Simulation summary

With r2SCAN+rVV10, we obtain for MoO2Cl2 adsorbed on a full inhibitor layer of trimethoxy(phenyl)silane (bound by SiPh(OMe)3 → SiC8H11O2* + CH3O*; 1.1 per nm²) on bare TiN(100) surface (1.78 nm² cell) (remark: its electronic state is in doubt) a shortest O–Ti distance between the molecule and the surface (O in the molecule, Ti in the surface) of 1.90 Å, a shortest Mo–N distance between the molecule and the surface (Mo in the molecule, N in the surface) of 2.05 Å, a precursor Mo height above the top non-hydrogen atom of the undisturbed layer of -2.1 Å and an adsorbate net charge from Bader analysis of -1.75 e. Calculations on the reaction Si-H* + BuSH → Si-SBu* + H2 (BuSH = butanethiol) on Si(110) covered by a monolayer of hydrogen (one atom bound to each uppermost Si) (1.25 nm² cell, gas at 10 Pa) with transition-state theory on ωB97M-V//r2SCAN+rVV10 (remark: r2SCAN+rVV10 missed its lab check on sticking probabilities; with estimated vibrations) yield an Arrhenius activation energy of the reaction from the adsorbed state at 250 °C of 2.05 eV, a log k (base 10, k in s⁻¹) for the surface reaction from the adsorbed state at 250 °C of -7.9, a log10(k_rev/s⁻¹) at 250 °C of -9.8 and a base-10 logarithm of the reactive sticking coefficient, 250 °C of -21.0. With GGA-PBEsol, we obtain for a surface Hf vacancy on Hf/Si-terminated HfSi(001) (FeB structure) (ideal cut, lowest-energy termination) (remark: the same calculation in r2SCAN missed its lab check on pure metals' adatoms; a lower path may exist; this ideal face wouldn't be stable in equilibrium) a hopping barrier across [010] of 3.34 eV and an Arrhenius activation energy for diffusion (formation + migration) at right angles to [010], stoichiometric material at 300 °C of 4.02 eV. With harmonic transition-state theory on rev-vdW-DF2, we obtain for the fragmentation of the adsorbed aluminum amidinate Al(Me-amd)(CH3) into Al(Me-amd)* + CH3* on CoAl(110) terminated by a layer of aluminum and cobalt atoms (Me-amd: N,N'-dimethylacetamidinate) (remark: this method missed its lab check on barriers) a log10(k1/s⁻¹), forward step, T = 200 °C of 11.4, a log10(k1/s⁻¹), forward step, T = 300 °C of 11.7, a log10(k1/s⁻¹), forward step, T = 400 °C of 11.9 and a log10(k_rev/s⁻¹) at 300 °C, per site at unit coverages of 8.2. With r²SCAN, we obtain for the Ag-decorated Σ5 (210)[001] symmetric tilt grain boundary in bcc Mo (1.13 solute atoms per nm²) (remark: this method missed its lab check) a ΔE_seg of the lowest-energy segregation site vs. the most stable bulk Mo site (negative = favourable) of -1.20 eV. Calculations on a sodium-on-titanium substitution in tetragonal BaTiO3 with HSE (remark: the perfect host is probably unstable at 0 K) yield a dNN(Na–O) at q = +1 of 2.07 Å, a Na off-site displacement, q = +1 of 0.44 Å, a dNN(Na–O) at q = 0 of 2.06 Å, a Na off-site displacement, q = 0 of 0.45 Å, a dNN(Na–O) at q = -3 of 2.19 Å and a Na off-site displacement, q = -3 of 0.11 Å. Calculations on a Si dangling bond (backed by two Si and one O) with added H near the interface of SiO2 on Si(001) (1.3 Å into the Si from interface 1) with r²SCAN (remark: one site in one model; shallow levels aren't counted; a lower structure may be missing) yield a charge state stable for all Fermi levels in the Si band gap of 0.00 e. Calculations on molybdenum in an interstitial position in zinc telluride (ZnTe) with r2SCAN+rVV10 with HSE06 band edges (remark: a lower state may be missing; a charge may not be stable; a further charge may be stable) yield a q_max (stable charge states) of 3 e. Calculations on a free-standing 1.17 nm thick (10-10) film of Ru [P63/mmc] (10 atomic layers, both faces Ru-terminated and cut 0.78 Å above the next layer, with 8.7 O atoms/nm² adsorbed in an ordered layer on the top face, 300 K, current along [0001]) with PBEsol on rescaled r2SCAN geometries (remark: not checked against measurements; functionals differ widely on its moments) yield a Sharvin conductance per unit width with EF shifted by -0.2 eV of 12.9 G₀/nm, a Sharvin conductance per unit width with EF shifted by -0.1 eV of 13.7 G₀/nm, a Sharvin conductance per unit width with EF shifted by +0.1 eV of 12.6 G₀/nm and a Sharvin conductance per unit width with EF shifted by +0.2 eV of 13.0 G₀/nm. Calculations on the gas-phase reaction SbMe → Sb + Me with ωB97M(2)//PBE0-D3(BJ) yield a reaction enthalpy for bond cleavage at 298 K of 208.7 kJ mol⁻¹. With ωB97X-D3(BJ), we obtain for the TS for the abstraction HfI4 + SiH3 → HfI3 + SiH3I in the gas phase (doublet path) a spin density summed over the first reactant's atoms of 0.75. Calculations on the gas-phase ligand exchange ZnCl2 + BH3 → ZnHCl + BH2Cl with ωB97X-D3(BJ) yield a molar reaction entropy ΔrS at T = 298 K and p = 1 bar of 16.6 J/(mol K) and a ΣZPE(products) − ΣZPE(reactants) of 0.1 kJ mol⁻¹. With HSE, we obtain for interstitial H in a non-crystalline In-Ga-Zn mixed oxide (In:Ga:Zn = 4:2:3 by moles of metal) (Fermi level at the conduction band minimum, against ½H2) (remark: a learned potential made the glass; not checked against measurements) a standard deviation over samples of the formation energy at the most stable site, charge +1 of 0.13 eV and a s.d. across samples of the lowest-energy-site defect formation energy (charge state -1, hydride-only data for charge state -1) of 0.38 eV. Calculations on the gas-phase dissociative electron attachment e⁻ + EtCHO → C2H5⁻ + HCO (parent molecule: propanal) with ωB97M-V//ωB97X-D3(BJ) (remark: not checked against measurements) yield a thermochemical threshold at 0 K of 3.79 eV. With RPBE on r2SCAN geometries, we obtain for Co migration by the vacancy mechanism in Ti2N [P42/mnm] (on Ti's site, paired with a vacancy of Ti) a local magnetic moment on Co in the transition state of 0.0 μ_B. Calculations on a boron-on-oxygen substitution in monoclinic ZrO2 [P2_1/c, #14] (on the 4e site with 3 Zr + 1 O neighbours at a mean 2.21 Å, with the pure elements as reservoirs) with r2SCAN with HSE06 band edges (remark: an unsure finite-size correction; not checked against measurements) yield a formation energy with the Fermi level at midgap of 3.66 eV and a favoured charge state with the Fermi energy at the middle of the band gap of 5 e. Calculations on a Ga atom (bonded to 4 O; 3.89 Å from the defect) at an O vacancy holding one H (charge -1; as H on metal; the missing O was bonded to 1 In and 2 Ga; nearest metals Ga at 1.6 Å, In at 2.3 Å, Ga at 2.6 Å, Zn at 3.5 Å and Ga at 3.5 Å) in amorphous InGaZnO4 of low density (5.53 g/cm³) with r²SCAN (remark: not checked against measurements; a learned potential made the glass; metals trap two of the electrons, and in HSE06 such forms are almost never as stable as charge +1; includes a lasting rearrangement of the glass; without the cell's charged background, about 0.2 eV higher per unit of positive charge; with the core hole its sign may differ) yield a ΔEB(Ga 1s, initial state) with respect to the pristine-film Ga average of 0.32 eV and an initial-state chemical shift of the Ga 1s XPS binding energy from the same atom's defect-free value of 0.07 eV. Calculations on H atom transfer from adsorbed CHNH to the Al-terminated RuAl(100) surface, leaving CNH* with RPBE//rev-vdW-DF2 (remark: not checked against measurements) yield a ΔE of reaction with adsorbates at infinite separation of 0.83 eV. Calculations on an O atom (neighbours Ga at 1.91 Å (which has 4 O), Zn at 2.04 Å (4 O), In at 2.14 Å (5 O), In at 2.21 Å (6 O); 3.8 Å from the defect) at an O vacancy (charge +2; the missing O was bonded to 2 In, 1 Ga and 1 Zn; nearest metals Ga at 2.3 Å, In at 2.3 Å, In at 2.5 Å, Zn at 2.7 Å and In at 3.6 Å) in amorphous 4:1:1 indium-gallium-zinc oxide with LAK with a full core hole on r2SCAN geometries (remark: such values missed their lab check; a learned potential made the glass; includes a lasting rearrangement of the glass) yield a chemical shift of the O K absorption edge onset vs. the same atom with the defect absent of 0.39 eV and a shift of the intensity-weighted mean energy of the O K-edge absorption vs. the same atom with the defect absent of -0.06 eV. Calculations on the reactant complex of the gas-phase reaction HfCpCl3 + Si(OH)3(Si(OH)3) → Hf(Si(OH)3)CpCl2 + SiCl(OH)3 (singlet; second reactant: a molecular model of an oxygen vacancy, which is an Si-Si bond; surface modeled: silica) with ωB97X-D3(BJ) yield a Hf-Cl bond length (bond that breaks during the reaction) of 2.53 Å, a MBO(Hf–Cl) for the bond broken during the reaction of 0.70, a d(Si–Si) of the breaking bond of 2.31 Å, a Mayer bond order of the Si-Si bond cleaved in the reaction of 0.89, a separation of the hafnium and silicon atoms between which the reaction forms a bond of 3.53 Å and a Mayer bond order of the new Hf–Si bond made by the reaction of 0.00. With HSE, we obtain for a zinc-on-boron substitution in c-BAs (charge -1) an onsite force constant Φii of the zinc atom along any direction of 15.0 eV/Å². Calculations on Pb(C3H4N2)(H2O)4²⁺ (aq) (roughly square pyramidal, singlet, ligand bound by 1 ring N, protonated at ring N; ligand, in any protonation state: pyrazole) with B3LYP-D4/C-PCM with no outer waters yield a maximum harmonic frequency ω_max of 3843 cm^-1. With rev-vdW-DF2, we obtain for the reaction Ti(N(CH3)2)Cl* → TiCl* + N(CH3)2* on Al-terminated Al3Ti(110) (remark: this method missed its lab check; the program warned about an electronic state) an activation energy from the adsorbed reactant of 0.94 eV. With scalar-relativistic r2SCAN, we obtain for a neutral Cs atom interacting with a second neutral Cs atom in vacuum (lowest electronic state found, spin-unrestricted) a ⟨S²⟩ at 0.8 Å of 12.02, a ⟨S²⟩ at 0.9 Å of 6.01, a ⟨S²⟩ at 1 Å of 2.02, a ⟨S²⟩ at 1.1 Å of 0.00, a ⟨S²⟩ at 1.2 Å of 0.00 and a ⟨S²⟩ at 1.3 Å of 0.00. Calculations on the isolated neutral He–N diatomic system (lowest electronic state found, classical scattering by the repulsive part of the potential, by centre-of-mass energy) with scalar-relativistic LDA (remark: not checked against measurements) yield a MTCS at 100 eV of 0.566 Å², a MTCS at 300 eV of 0.254 Å², a MTCS at 1000 eV of 0.0757 Å² and a MTCS at 3000 eV of 0.0184 Å². Calculations on GaAs(100)-(2×2), ending in As-S pairs with r2SCAN ΔSCF on r2SCAN+rVV10 geometries (remark: its lab check passed, but had no case like this; its calibration, in a metal, may not carry over) yield an interior Ga 2p3/2 BE (depth ≈ 6 Å, vs. E_vac, one-point calibration to experiment) of 1122.07 eV and an interior As 3d5/2 BE (depth ≈ 6 Å, vs. E_vac, one-point calibration to experiment) of 46.07 eV. Calculations on the isolated neutral Cr–Pt diatomic system (lowest electronic state found, relative to the separate atoms) with scalar-relativistic CCSD(T) (remark: not checked against measurements; lacks spin-orbit coupling, which matters here; less sure, as one determinant describes the pair poorly) yield a potential energy of interaction with the atoms 1.8 Å apart of -0.328 eV and a potential energy of interaction with the atoms 2 Å apart of -2.306 eV. With LAK, we obtain for Chevrel-phase AgMo6Se8 (r2SCAN structure) a G/A (ballistic) across (0001) of 0.201 ×10¹⁵ S/m², a G/A (ballistic) across (10-10) of 0.183 ×10¹⁵ S/m², a G/A (ballistic) across (11-20) of 0.180 ×10¹⁵ S/m² and a G/A (ballistic) across (10-11) of 0.183 ×10¹⁵ S/m². With RPBE//rev-vdW-DF2, we obtain for the reaction C2H5* → C2H4* + H* on Al-terminated θ-CuAl2(001) precovered with 4.1 C2H5 per nm² (1.46 nm² cell) (remark: not checked against measurements; the surface itself rearranges) a ΔE of reaction with adsorbates at infinite separation of 0.39 eV. With binary-encounter-Bethe (BEB) theory on Hartree-Fock orbitals with an ωB97M-V threshold, we obtain for gaseous SnI4 (name: tin tetraiodide) (remark: not checked against measurements) a 10 eV total electron ionisation (EI) cross-section of 0.211 Å², a 12 eV total electron ionisation (EI) cross-section of 2.50 Å², a 15 eV total electron ionisation (EI) cross-section of 7.35 Å², a 20 eV total electron ionisation (EI) cross-section of 13.8 Å², a 30 eV total electron ionisation (EI) cross-section of 20.5 Å² and a 50 eV total electron ionisation (EI) cross-section of 24.0 Å². With HSE06 ΔSCF on r2SCAN+rVV10 geometries, we obtain for a Xe atom (no bond to the surface) of reacted XeF2 (split into Xe (with no bond to the surface), F (on P) and F (on In)) on bare InP(110) surface (coverage 0.68 per nm²) (remark: not checked against measurements; other products may be lower) a ΔEB(Xe 3d5/2) relative to Xe bound to 2 F in XeF2(g) of -4.54 eV. Calculations on the cleavage of the Ti–O bond by HF in water for the Ti(OH)2F-OTi(OH)3 cluster model of TiO2 (3 further explicit waters, etchant at 1 mol/L, a path on which the metal first binds the new group) with r2SCAN-D4/SMD//B3LYP-D4 (remark: this method missed its lab check; the metal has fewer neighbors than in many solids, so may react far more easily than its film; the metal may hold too few waters; ωB97M-V's barriers on metals are below measured ones; forms with a further bridge, which can be much lower, were left out) yield a largest free energy barrier at 25 °C measured from the reactants or any preceding minimum of 48.7 kJ mol⁻¹ and a per-bond log10 TST rate (rate in s⁻¹) for 1 M etchant at T = 25 °C of 4.3.